Computed values

DFT (r2SCAN) run on rhombohedral Ti2Ni2Zn3 (R-3m) finished: imaginary dielectric function ε2 (interband only) at 0.5 eV = 51, imaginary dielectric function ε2 (interband only) at 0.75 eV = 33, imaginary dielectric function ε2 (interband only) at 1 eV = 35, imaginary dielectric function ε2 (interband only) at 1.25 eV = 36, imaginary dielectric function ε2 (interband only) at 1.5 eV = 31, imaginary dielectric function ε2 (interband only) at 2 eV = 22
r2SCAN shifted to the HSE06 gap run on Nd2Mn3Sb4S12 (P-1) finished: zero-frequency electronic refractive index = 3.01, ion-clamped dielectric constant = 9.06, index of refraction at 589 nm = 3.50, birefringence in the long-wavelength limit = 0.268, double refraction for 589 nm light = 0.428, direct absorption edge (α = 1 μm⁻¹) = 2.10 eV
r2SCAN+rVV10 run on monoclinic C14H16CdCl4N2 (P21/c) finished: c-axis hole mass mh,c = 28 m_0
DFT (r2SCAN) run on Ti2Pt2Cu2ZnAl (P-4m2) finished: second-order elastic constant C11 = 265 GPa, second-order elastic constant C12 = 97.1 GPa, second-order elastic constant C13 = 168 GPa, second-order elastic constant C33 = 193 GPa, second-order elastic constant C44 = 80.7 GPa, second-order elastic constant C66 = 11.3 GPa
DFT (r2SCAN) run on triclinic Ag2PdSnF8 (P-1) finished: second-order elastic constant C44 = 11.2 GPa, second-order elastic constant C55 = 8.3 GPa, second-order elastic constant C66 = 20.6 GPa, second-order elastic constant C14 = 0.8 GPa, second-order elastic constant C15 = -1.8 GPa, second-order elastic constant C16 = -0.2 GPa
DFT (r2SCAN) run on Hf3Zn (Pm-3m) (remark: metallic, and in good metals electrons carry most of the heat) finished: ratio of bulk modulus to shear modulus = 1.92, longitudinal wave velocity = 3.81 km/s, transverse sound velocity = 2.11 km/s, average acoustic velocity = 2.36 km/s, T_Debye = 259 K, minimum lattice thermal conductivity κ_min = 0.61 W m⁻¹ K⁻¹
r2SCAN shifted to the HSE06 gap run on tetragonal Al2CTe (I-42d) finished: calculated absorption onset relative to the band gap = 1.68 eV, direct absorption edge (α = 10 μm⁻¹) = 3.58 eV, direct contribution to the absorption coefficient at 589 nm = 0.017 per μm, theoretical maximum power conversion efficiency of a 0.5 μm thick solar cell from direct absorption = 2.3 %
r2SCAN+rVV10 run on monoclinic Tl3Pu2SbSe6 (C2/m) finished: modulus of the Pu atomic spin moment with SO coupling = 4.64 μB
hybrid DFT (HSE06) run on monoclinic Rb2WF7 (C2/c) finished: size of the largest magnetic moment inside any tungsten atomic sphere = 0.46 μB
r2SCAN+U run on tetragonal CuCoF4 (I4/mcm) finished: principal EFG component Vzz at the Cu site = -17.4 ×10²¹ V/m², ηQ(Cu) = 0.04, absolute value of eQV_zz/h at the copper nucleus = 92.6 MHz, highest Cu NQR frequency = 46.3 MHz, principal EFG component Vzz at the Co site = 1.59 ×10²¹ V/m², ηQ(Co) = 0.00
DFT (r2SCAN) run on monoclinic Cu2ZnF8 (P21/c) finished: E_above_hull = 94 meV per atom, cohesive energy = 3.30 eV/atom, theoretical density = 4.35 g/cc
DFT (r2SCAN) run on Bi3TiO7 (C2221) finished: bare plasma frequency ωpl = 1.42 eV, root-mean-square Fermi velocity = 1.66 ×10⁵ m/s, ρ0λ product = 42.8 ×10⁻¹⁶ Ω m², min. plasma freq. = 1.20 eV, maximum plasma energy ħω_p = 1.73 eV, ρλ product along the best axis = 31.9 ×10⁻¹⁶ Ω m²